First-principles data

We ran optB88-vdW//rev-vdW-DF2 on the dissociation of adsorbed SiCl2N(CH3)2 into adsorbed SiClN(CH3)2 and adsorbed Cl on the Si-terminated (021) surface of C49-TiSi2 (indexed with a < c < b) (remark: the same calculation in rev-vdW-DF2 missed its lab check; the barrier may be too low, as DFT didn't follow the whole path) and found that its activation barrier from the adsorbed reactant is 0.16 eV.